We ran PBEsol on Ag2ZnSiTe4 (I-4) and found that its wavenumber of the lowest-lying optical phonon at the Brillouin zone centre (negative if imaginary) is 29.31 cm^-1.

When Ti3Rh6MnFe2 (C2/m) is calculated with PET-OMat-S (machine-learned potential) (remark: not the ground state), the wavenumber of the lowest-lying optical phonon at the Brillouin zone centre (negative if imaginary) is 21.12 cm^-1.

We ran PBEsol on Nb8Re (I4/mmm, #139) and found that its wavenumber of the lowest-lying optical phonon at the Brillouin zone centre (negative if imaginary) is 106.2 cm^-1.

When Mg4Zn3CdS8 (C2) is calculated with PET-MAD-S 1.6 (machine-learned potential), the wavenumber of the lowest-lying optical phonon at the Brillouin zone centre (negative if imaginary) is 63.29 cm^-1.

When AlGa (R-3m, #166) is calculated with PBEsol, the wavenumber of the lowest-lying optical phonon at the Brillouin zone centre (negative if imaginary) is 92.95 cm^-1.

We ran PBEsol on Ta2WGe2 (P4/mbm, #127) and found that its wavenumber of the lowest-lying optical phonon at the Brillouin zone centre (negative if imaginary) is 67.09 cm^-1.

We ran rVV10 on C52H46O4 (P-1) (at 3 GPa) and found that its wavenumber of the lowest-lying optical phonon at the Brillouin zone centre (negative if imaginary) is 48.02 cm^-1.

We ran LDA on AlB2-type CrB2 (P6/mmm) (+3% biaxial strain in the (0001) plane) and found that its wavenumber of the lowest-lying optical phonon at the Brillouin zone centre (negative if imaginary) is 404.5 cm^-1.

When Ba2SnO2Te2 (P2_1/m, #11) is calculated with SevenNet-0 (machine-learned potential), the wavenumber of the lowest-lying optical phonon at the Brillouin zone centre (negative if imaginary) is 25.91 cm^-1.

When HfFe2Pd9 (P4/mmm, #123) is calculated with PBEsol, the wavenumber of the lowest-lying optical phonon at the Brillouin zone centre (negative if imaginary) is 77.21 cm^-1.

We ran MACE-MPA-0 (machine-learned potential) on Zn2PbAs3 (Cm, #8) and found that its wavenumber of the lowest-lying optical phonon at the Brillouin zone centre (negative if imaginary) is 46.91 cm^-1.

When In3BN4 (P-6m2) is calculated with PET-OMAD-S (machine-learned potential), the wavenumber of the lowest-lying optical phonon at the Brillouin zone centre (negative if imaginary) is -405.4 cm^-1.

When Lu2CrAlO6 (P4/mmm, #123) is calculated with CHGNet 0.3.0 (machine-learned potential) (remark: not the ground state), the wavenumber of the lowest-lying optical phonon at the Brillouin zone centre (negative if imaginary) is -357.5 cm^-1.

We ran PET-OMAD-S (machine-learned potential) on B2In3N4P (I-4m2) and found that its wavenumber of the lowest-lying optical phonon at the Brillouin zone centre (negative if imaginary) is -301.8 cm^-1.

We ran PET-OMat-S (machine-learned potential) on In2Ge5 (R-3m, #166) and found that its wavenumber of the lowest-lying optical phonon at the Brillouin zone centre (negative if imaginary) is 39.54 cm^-1.

When Sr2Pt3Sb4 (P-4m2, #115) is calculated with PBEsol, the wavenumber of the lowest-lying optical phonon at the Brillouin zone centre (negative if imaginary) is -55.43 cm^-1.